Computed values

## GaNbO4 (C2/m)
optB88-vdW results
remark: doubtful: it includes the strain energy of another functional's geometry
enthalpy of formation: -2.61 eV atom⁻¹

## zinc indium oxide (Zn$_3$In$_2$O$_6$) (R3m), (0001) biaxial strain, ε = -1.5%
DFT (LDA) results
V/N: 12.3 Å³ per atom

## cesium potassium telluride (CsK$_3$Te$_2$) (P$\bar{4}$m2)
TASK results
electron effective mass: 0.39 mₑ

## gold copper germanide (AuCu$_6$Ge) (P$\bar{6}$m2)
DFT (LDA) results
enthalpy of formation: -0.03 eV atom⁻¹

## scandium indium sulfide (Sc$_2$In$_2$S) (R$\bar{3}$m), -1% uniaxial strain parallel to [11$\bar{2}$0]
DFT-PBEsol results
V/N: 21.7 Å³ per atom

## LaIrGe (I41md)
SCAN+rVV10 results
remark: doubtful: it includes the strain energy of another functional's geometry
enthalpy of formation: -1.00 eV atom⁻¹

## In$_5$P$_4$Sb (I$\bar{4}$m2)
DFT-PBEsol results
remark: doubtful: the gap is so narrow that the bands may be crossed or inverted
computed bandgap energy: 0.02 eV

## InGaSbAs (Pmc2$_1$)
vdW-DF3-opt1 results
V/N: 28.6 Å³ per atom

## SrAg5 (F-43m)
DFT-HSE06 results
softest optical mode frequency at q = 0 (negative if unstable): 48.12 1/cm

## Mg-Mo-Ru-Ir compound MgMoRuIr (F$\bar{4}$3m)
TPSS results
V/N: 14.8 Å³ per atom

## zirconium titanium nitride (ZrTi$_3$N$_2$) (Imma)
PET-OMat-S (machine-learned potential) results
V/N: 13.4 Å³ per atom

## spinel ZnGa2O4 (Fd-3m)
MN12-L results
computed bandgap energy: 2.93 eV